First-principles data

Compound & Symmetry & Method & Surface energy per unit area [J/m²] \\
\hline
(021) orthorhombic KAuO$_2$ surface & #47 & DFT (r2SCAN) & 0.3 \\